formula; space group; case; functional; remark; formation enthalpy [eV]
CsCl-type AgCd; -; neutral vacant Cd site, 32-atom cell, Ag-rich growth conditions; PET-MAD-S 1.6 (machine-learned potential); -; 0.82
Cd3Hg2S4Se; Cm; neutral Cu interstitial, 30-atom cell, from the pure elements; DFT (PBE); doubtful; 1.03
rhombohedral Si₂CGe; R3m; neutral Ge-on-Si antisite defect (site 3 of 4), 32-atom host supercell, chemical potentials taken from the elemental phases; PBE+D3; doubtful: it includes the strain energy of another functional's geometry; 0.60
Sn2CGe; P-4m2; neutral C vacancy, 32-atom cell, from the pure elements; PBE+D3(BJ); doubtful: it includes the strain energy of another functional's geometry; -1.79
tetragonal LaSbTe; P4/nmm; neutral Sb-on-Te antisite defect, 24-atom host supercell, chemical potentials taken from the elemental phases; AM05; doubtful: it includes the strain energy of another functional's geometry; 1.68
rhombohedral ordered Sc₀.₂In₀.₆Al₀.₂N; R3m; neutral O interstitial, 30-atom host supercell, chemical potentials taken from the elemental phases; SevenNet-l3i5 (machine-learned potential); -; -0.83
orthorhombic TiTaC₂; Pmm2; neutral vacant C site (next to 2 Ta and 4 Ti), 32-atom host supercell, chemical potentials taken from the elemental phases; DFT (PBE); -; 0.00
triclinic ordered Ge₀.₇₅Si₀.₂₅; P1̄; neutral Si-on-Ge antisite defect (next to 2 Ge and 2 Si), 32-atom cell, Si-rich growth conditions; rev-vdW-DF2; doubtful: it includes the strain energy of another functional's geometry; 0.00